DFT results

* Ni₅AuInCo (space group Immm): HSE06 (remark: doubtful: it includes the strain energy of another functional's geometry) E_mix (ref. Ni₅AuIn₂ and Ni₅AuCo₂, both I4/mmm) 7.149 meV per atom